A neutral Cu-on-Ru antisite defect in AgCuRu (I4mm) (27-atom simulation cell) was studied in DFT-PBEsol, where its mean outward shift of the defect site's first shell of neighbours equals -0.006 Å and its largest shift of a host atom equals 0.136 Å. A neutral O monovacancy (site 3 of 3) in Sn3GeO8 (Cmmm) (24-atom simulation cell) was studied in DFT-PBE, where its mean outward shift of the defect site's first shell of neighbours equals -0.055 Å and its largest shift of a host atom equals 0.168 Å. A neutral N monovacancy in GaScN2 (R-3m) (28-atom simulation cell) was studied in DFT-PBEsol, where its mean outward shift of the defect site's first shell of neighbours equals 0.046 Å and its largest shift of a host atom equals 0.059 Å. Within DFT-r2SCAN, a neutral Re monovacancy (site 1 of 2) in MgZn2-type Re2Zr (36-atom simulation cell) is found to have a mean outward shift of the defect site's first shell of neighbours of -0.054 Å and a largest shift of a host atom of 0.084 Å. A neutral O vacancy (next to 2 Ta) in K2TaNbO6 (P4/mmm) (40-atom cell) was studied in DFT-PBEsol, where its mean outward shift of the defect site's first shell of neighbours equals 0.079 Å and its largest shift of a host atom equals 0.117 Å. A neutral In-on-Cu antisite defect in InCu2ScO4 (P-3m1) (32-atom simulation cell) was studied in DFT (LDA), where its mean outward shift of the defect site's first shell of neighbours equals 0.158 Å and its largest shift of a host atom equals 0.248 Å. A neutral Pt monovacancy in Bi4Pt3La3 (I-43d) (40-atom simulation cell) was studied in DFT-r2SCAN, where its mean outward shift of the defect site's first shell of neighbours equals -0.055 Å and its largest shift of a host atom equals 0.079 Å. Within DFT-PBEsol, a neutral Sb-on-Pd antisite defect in PdSb2 (Pa-3) (24-atom simulation cell) is found to have a mean outward shift of the defect site's first shell of neighbours of 0.209 Å and a largest shift of a host atom of 0.209 Å. A neutral O monovacancy (site 5 of 5) in coesite (SiO2) (24-atom simulation cell) was studied in DFT-r2SCAN, where its mean outward shift of the defect site's first shell of neighbours equals -0.282 Å and its largest shift of a host atom equals 0.414 Å. Within rev-vdW-DF2, a neutral Se-on-Te antisite defect (site 1 of 3) in Mo3WSe5Te3 (P3m1) (36-atom simulation cell) is found to have a mean outward shift of the defect site's first shell of neighbours of -0.050 Å and a largest shift of a host atom of 0.052 Å. A neutral Si monovacancy (site 1 of 4) in Ge11Si4C (Pm) (32-atom simulation cell) was studied in DFT-PBE, where its mean outward shift of the defect site's first shell of neighbours equals -0.198 Å and its largest shift of a host atom equals 0.252 Å. Within DFT-PBEsol, a neutral Ge-on-Sn antisite in Si4Ge3Sn (Cm) (32-atom cell) is found to have a mean outward shift of the defect site's first shell of neighbours of -0.117 Å and a largest shift of a host atom of 0.143 Å. Within DFT (LDA), a neutral Mg-on-Sn antisite defect in SnMgN2 (R3m) (64-atom simulation cell) is found to have a mean outward shift of the defect site's first shell of neighbours of 0.005 Å and a largest shift of a host atom of 0.073 Å. A neutral Si vacancy (site 2 of 8) in GeSi4 (R3m) (40-atom cell) was studied in DFT-PBEsol, where its mean outward shift of the defect site's first shell of neighbours equals -0.526 Å and its largest shift of a host atom equals 1.543 Å. A neutral Ti monovacancy in TiRb4Se4 (P-43m) (36-atom simulation cell) was studied in DFT-PBEsol, where its mean outward shift of the defect site's first shell of neighbours equals 0.711 Å and its largest shift of a host atom equals 0.711 Å. A neutral As monovacancy (site 4 of 6) in AlGaAs2 (P3m1) (48-atom simulation cell) was studied in DFT-PBEsol, where its mean outward shift of the defect site's first shell of neighbours equals -0.235 Å and its largest shift of a host atom equals 0.631 Å. A neutral Zn-on-Se antisite in wurtzite ZnSe (P63mc) (36-atom cell) was studied in DFT-PBE, where its mean outward shift of the defect site's first shell of neighbours equals 0.059 Å and its largest shift of a host atom equals 0.119 Å. Within DFT-PBEsol, a neutral Zn monovacancy in ZnGePAs (R3m) (28-atom simulation cell) is found to have a mean outward shift of the defect site's first shell of neighbours of -0.234 Å and a largest shift of a host atom of 0.247 Å. A neutral Cd monovacancy in Zn3CdO4 (P3m1) (32-atom simulation cell) was studied in DFT-PBEsol, where its mean outward shift of the defect site's first shell of neighbours equals 0.033 Å and its largest shift of a host atom equals 0.185 Å. A neutral In vacancy (site 2 of 4) in In4GaAs5 (R3m) (30-atom cell) was studied in DFT-PBEsol, where its mean outward shift of the defect site's first shell of neighbours equals -0.417 Å and its largest shift of a host atom equals 0.502 Å. A neutral Si vacancy in GeSiO4 (P21) (24-atom cell) was studied in DFT-PBEsol, where its mean outward shift of the defect site's first shell of neighbours equals -0.255 Å and its largest shift of a host atom equals 0.638 Å. Within DFT-PBE, a neutral Ba monovacancy (site 2 of 2) in Ti3SrBa2O9 (P4mm) (30-atom simulation cell) is found to have a mean outward shift of the defect site's first shell of neighbours of 0.014 Å and a largest shift of a host atom of 0.111 Å. A neutral In vacancy (site 5 of 5) in In5Al3P8 (R3m) (48-atom cell) was studied in DFT-PBEsol, where its mean outward shift of the defect site's first shell of neighbours equals -0.268 Å and its largest shift of a host atom equals 0.359 Å. A neutral Ge monovacancy (next to 1 Ge and 3 Sn) in SnGe3 (P3m1) (36-atom simulation cell) was studied in DFT (LDA), where its mean outward shift of the defect site's first shell of neighbours equals -0.458 Å and its largest shift of a host atom equals 0.497 Å. Within DFT-PBEsol, a neutral Zr monovacancy in ZrHfSi2 (Pmn2_1) (32-atom simulation cell) is found to have a mean outward shift of the defect site's first shell of neighbours of -0.076 Å and a largest shift of a host atom of 0.114 Å. Within DFT-PBE, a neutral Y monovacancy in β-Y2Si2O7 (C2/m) (33-atom simulation cell) is found to have a mean outward shift of the defect site's first shell of neighbours of 0.326 Å and a largest shift of a host atom of 0.545 Å. Within DFT-r2SCAN, a neutral W monovacancy (site 2 of 2) in W4Ta3 (R3) (35-atom simulation cell) is found to have a mean outward shift of the defect site's first shell of neighbours of -0.058 Å and a largest shift of a host atom of 0.142 Å. A neutral Ni-on-Co antisite defect in Al2NiCo (P2_1) (32-atom simulation cell) was studied in DFT-r2SCAN, where its mean outward shift of the defect site's first shell of neighbours equals 0.006 Å and its largest shift of a host atom equals 0.022 Å. Within DFT-r2SCAN, a neutral Si-on-C antisite defect in Ge2SiC (P-4m2) (32-atom simulation cell) is found to have a mean outward shift of the defect site's first shell of neighbours of 0.291 Å and a largest shift of a host atom of 0.295 Å. Within PBE+D3(BJ), a neutral In monovacancy (site 2 of 2) in Ga2InSe3 (P3m1) (36-atom simulation cell) is found to have a mean outward shift of the defect site's first shell of neighbours of -0.666 Å and a largest shift of a host atom of 1.289 Å. Within DFT-PBEsol, a neutral Li-on-Ag antisite defect (next to 1 Bi, 3 In and 10 Li) in BiInAg2Li4 (R3m) (32-atom simulation cell) is found to have a mean outward shift of the defect site's first shell of neighbours of 0.022 Å and a largest shift of a host atom of 0.060 Å. A neutral Sc monovacancy (site 2 of 2) in InSc3N4 (I4/mmm) (32-atom simulation cell) was studied in DFT-PBEsol, where its mean outward shift of the defect site's first shell of neighbours equals 0.119 Å and its largest shift of a host atom equals 0.128 Å.